{"formula": "CsCuF4", "sg": "I4/mcm, No. 140", "xc": "DFT-PBE", "theoretical density [g/cc]": 3.49, "formation energy with respect to competing phases [meV/atom]": -30, "cohesive energy [eV atom⁻¹]": 3.43}
{"formula": "Na2IrO4", "sg": "P2_1/c, No. 14", "xc": "r2SCAN+rVV10", "E_form [eV atom⁻¹]": -1.25}
{"formula": "Cl2O4", "sg": "Pnma", "xc": "r2SCAN+D4", "E_form [eV atom⁻¹]": 0.15}
{"formula": "Al2TiVO6", "sg": "R-3, No. 148", "xc": "DFT-r2SCAN", "mean atomic volume [Å³/atom]": 9.4}
{"formula": "NH4F", "sg": "P6_3mc, No. 186", "xc": "DFT-HSE06", "E_form [eV atom⁻¹]": -0.95, "experiment": "formation enthalpy = -467 kJ/mol (solid, 298 K)"}
{"formula": "NaGaH4", "sg": "Cmcm, No. 63", "xc": "DFT-r2SCAN", "modulus of rigidity [GPa]": 8.8, "Young modulus [GPa]": 22}
{"formula": "LuFe2P2", "sg": "I4/mmm", "xc": "DFT-r2SCAN", "theoretical density [g/cc]": 8.81, "formation energy with respect to competing phases [meV/atom]": 49, "cohesive energy [eV atom⁻¹]": 4.95, "total density of states (TDOS) at E_F [per eV per atom]": 0.38}
{"formula": "Cs2MnV2O6Br2", "sg": "Cmm2", "xc": "DFT-r2SCAN", "mean atomic volume [Å³/atom]": 22.3}
{"formula": "TlCrSe2", "sg": "R-3m", "xc": "DFT-r2SCAN", "site magnetic moment (max.) [μB]": 3.01, "saturation magnetisation μ_0M_s [T]": 0.37, "absolute DOS spin polarization at E_F [%]": 77, "energetic preference for ferromagnetism over the lowest-lying alternative ordering [meV per magnetic atom]": 4}
{"formula": "NASICON Na4V2(PO4)3", "xc": "DFT-r2SCAN", "mean atomic volume [Å³/atom]": 11.7}
{"formula": "RbNbMo2Te3", "sg": "P2_1/m, No. 11", "xc": "DFT-r2SCAN", "theoretical density [g/cc]": 6.06, "formation energy with respect to competing phases [meV/atom]": 10, "cohesive energy [eV atom⁻¹]": 4.22}
{"formula": "IrBe2", "sg": "I4/mmm", "xc": "DFT-PBE", "theoretical density [g/cc]": 11.44, "cohesive energy [eV atom⁻¹]": 5.46, "total density of states (TDOS) at E_F [per eV per atom]": 0.20}
{"formula": "Li7P5", "sg": "Cm", "xc": "LAK", "magnetic moment per atom [μ_B/atom]": 0.00}
{"formula": "Na2CuZr2S5", "sg": "R3m, No. 160", "xc": "r2SCAN+rVV10", "magnetic moment per atom [μ_B/atom]": 0.00}
{"formula": "BaPbV2O6", "sg": "Fm-3m, No. 225", "xc": "DFT-PBE", "mean atomic volume [Å³/atom]": 12.1}
{"formula": "Cu2Al2Si", "sg": "P-3m1, No. 164", "xc": "DFT-r2SCAN", "magnetic moment per atom [μ_B/atom]": 0.00}